Calculated properties

- monoclinic hafnium(IV) oxide, pair made of Mg incorporated on the Hf sublattice and Nb incorporated on the Hf sublattice (MgHf–NbHf), charge 0, spin 1/2, about C1 symmetry, nucleus: O with 1 Mg at 2.17 Å and 2 Hf at 2.17 to 2.23 Å, with the most spin: HSE06 (remark: this charge is never the stable one) ¹⁷O HFC principal value A$_{ii}$ (lowest in magnitude) 81.5 MHz, intermediate-magnitude principal value of the ¹⁷O hyperfine tensor 82.2 MHz, principal component of A(¹⁷O) with the largest absolute value -297 MHz, core-polarisation term of the isotropic ¹⁷O HFCC 107 MHz
- zircon-type hafnium(IV) silicate, Sb incorporated on the Hf sublattice (SbHf), charge -2, spin 1/2, about D2d symmetry, nucleus: O with 1 Si at 1.61 Å and 1 Hf at 2.03 Å, 2.64 Å from the atom with the most spin, mean of 4 alike: HSE06 (remark: this charge is never the stable one) ¹⁷O HFC principal value A$_{ii}$ (lowest in magnitude) -84.2 MHz, intermediate-magnitude principal value of the ¹⁷O hyperfine tensor -84.3 MHz, principal component of A(¹⁷O) with the largest absolute value -110 MHz, core-polarisation term of the isotropic ¹⁷O HFCC 5.37 MHz
- zincite (zinc monoxide), Ru incorporated on the Zn sublattice (RuZn), charge 0, spin 2, about Cs symmetry, nucleus: O with 4 Zn at 1.96 to 1.98 Å, 5.0 Å from the atom with the most spin, mean of 4 alike: HSE06 ¹⁷O HFC principal value A$_{ii}$ (lowest in magnitude) -0.61 MHz, intermediate-magnitude principal value of the ¹⁷O hyperfine tensor -0.64 MHz, principal component of A(¹⁷O) with the largest absolute value -1.09 MHz, core-polarisation term of the isotropic ¹⁷O HFCC 0.05 MHz
- monoclinic gallium sesquioxide, K incorporated on the Ga sublattice (KGa), charge +1, spin 3/2, on the Ga site with 4 O at a mean 1.84 Å, about C1 symmetry, nucleus: O with 2 Ga at 1.87 to 1.94 Å and 1 K at 2.35 Å, 3.84 Å from the atom with the most spin: HSE06 (remark: a lower, rearranged state exists) ¹⁷O HFC principal value A$_{ii}$ (lowest in magnitude) 13.3 MHz, intermediate-magnitude principal value of the ¹⁷O hyperfine tensor 14.0 MHz, principal component of A(¹⁷O) with the largest absolute value -101 MHz, core-polarisation term of the isotropic ¹⁷O HFCC 32.5 MHz
- MgO (Fm-3m), B on Mg's site next to N on O's site, charge -1, spin 1/2, about Cs symmetry, nucleus: O with 5 Mg at 1.95 to 2.05 Å, 2.81 Å from the atom with the most spin: HSE06 (remark: this charge is never the stable one) ¹⁷O HFC principal value A$_{ii}$ (lowest in magnitude) -27.7 MHz, intermediate-magnitude principal value of the ¹⁷O hyperfine tensor -27.8 MHz, principal component of A(¹⁷O) with the largest absolute value -40.5 MHz, core-polarisation term of the isotropic ¹⁷O HFCC 2.81 MHz
- bixbyite diindium trioxide (Ia$\bar{3}$), pair made of Mo incorporated on the In sublattice and interstitial O (Mo$_\text{In}$–O$_\text{i}$), charge 0, spin 1/2, on the In site with 6 O at a mean 2.19 Å, about C1 symmetry, nucleus: O with 1 Mo at 1.80 Å and 2 In at 2.21 to 2.30 Å, part of the defect, 1.8 Å from the atom with the most spin: HSE06 ¹⁷O HFC principal value A$_{ii}$ (lowest in magnitude) 3.23 MHz, intermediate-magnitude principal value of the ¹⁷O hyperfine tensor -5.11 MHz, principal component of A(¹⁷O) with the largest absolute value 14.4 MHz, core-polarisation term of the isotropic ¹⁷O HFCC -5.05 MHz
- monoclinic zirconium(IV) oxide (P2$_{1}$/c), pair made of La incorporated on the Zr sublattice and N incorporated on the O sublattice (LaZr–NO), charge -1, spin 1/2, on the O site with 4 Zr at a mean 2.21 Å, about C1 symmetry, nucleus: O with 3 Zr at 2.05 to 2.13 Å, 2.83 Å from the atom with the most spin: HSE06 (remark: this charge is never the stable one) ¹⁷O HFC principal value A$_{ii}$ (lowest in magnitude) -1.36 MHz, intermediate-magnitude principal value of the ¹⁷O hyperfine tensor -1.50 MHz, principal component of A(¹⁷O) with the largest absolute value -8.73 MHz, core-polarisation term of the isotropic ¹⁷O HFCC 1.72 MHz
- HfZrO4 (Pc), Ta on Hf's site next to a vacancy of O, polar orthorhombic phase, Hf and Zr in alternate (001) planes, charge 0, spin 1/2, on the O site with 2 Hf and 2 Zr at a mean 2.19 Å, about C1 symmetry, nucleus: O with 1 Hf at 2.14 Å, 2 Zr at 2.15 to 2.21 Å and 1 Ta at 2.18 Å, 2.18 Å from the atom with the most spin: HSE06 ¹⁷O HFC principal value A$_{ii}$ (lowest in magnitude) 3.58 MHz, intermediate-magnitude principal value of the ¹⁷O hyperfine tensor -4.36 MHz, principal component of A(¹⁷O) with the largest absolute value 4.90 MHz, core-polarisation term of the isotropic ¹⁷O HFCC 1.09 MHz
- alpha-aluminum(III) oxide (R$\bar{3}$c), pair made of Si incorporated on the Al sublattice and Zn incorporated on the Al sublattice (SiAl–ZnAl), charge +1, spin 1/2, about C1 symmetry, nucleus: O with 3 Al at 1.84 to 1.95 Å and 1 Zn at 1.92 Å, 2.7 Å from the atom with the most spin: HSE06 ¹⁷O HFC principal value A$_{ii}$ (lowest in magnitude) 3.69 MHz, intermediate-magnitude principal value of the ¹⁷O hyperfine tensor 3.85 MHz, principal component of A(¹⁷O) with the largest absolute value -78.8 MHz, core-polarisation term of the isotropic ¹⁷O HFCC 22.9 MHz
- rutile SnO2 (P42/mnm), Ga on Sn's site next to a vacancy of O, charge +2, spin 1/2, about Cs symmetry, nucleus: O with 1 Ga at 1.96 Å and 2 Sn at 2.11 Å, 2.74 Å from the atom with the most spin, mean of 2 alike: HSE06 ¹⁷O HFC principal value A$_{ii}$ (lowest in magnitude) 0.86 MHz, intermediate-magnitude principal value of the ¹⁷O hyperfine tensor 1.08 MHz, principal component of A(¹⁷O) with the largest absolute value -15.8 MHz, core-polarisation term of the isotropic ¹⁷O HFCC 4.36 MHz
- quartz (silicon(IV) oxide) (P3$_{2}$21), pair made of Mg incorporated on the Si sublattice and Mg incorporated on the Si sublattice (MgSi–MgSi), charge -1, spin 1/2, about C1 symmetry, nucleus: O with 1 O at 1.32 Å and 1 Si at 1.70 Å, 1.32 Å from the atom with the most spin: HSE06 ¹⁷O HFC principal value A$_{ii}$ (lowest in magnitude) 19.4 MHz, intermediate-magnitude principal value of the ¹⁷O hyperfine tensor 23.8 MHz, principal component of A(¹⁷O) with the largest absolute value -128 MHz, core-polarisation term of the isotropic ¹⁷O HFCC 38.7 MHz
- rutile (titanium(IV) oxide), Pd incorporated on the Ti sublattice (PdTi), charge +1, spin 1/2, about C1 symmetry, nucleus: O with 2 Ti at 1.93 to 1.97 Å and 1 Pd at 1.96 Å, 3.89 Å from the atom with the most spin: HSE06 (remark: a lower, rearranged state exists) ¹⁷O HFC principal value A$_{ii}$ (lowest in magnitude) 3.25 MHz, intermediate-magnitude principal value of the ¹⁷O hyperfine tensor -6.35 MHz, principal component of A(¹⁷O) with the largest absolute value 10.9 MHz, core-polarisation term of the isotropic ¹⁷O HFCC 0.36 MHz